Computed values

| Crystal | Symmetry | Theory | Result |
|---|---|---|---|
| Ca2InN | Cmcm, orthorhombic | r2SCAN meta-GGA | square root of the Fermi-surface average of v_F² 4.70 10⁵ m/s; anisotropy ratio of the plasma frequency (max/min) 7.33 |
| KZrS2 | P63/mmc | r2SCAN meta-GGA | square root of the Fermi-surface average of v_F² 5.22 10⁵ m/s; intermediate-to-minimum plasma frequency ratio 4.2 |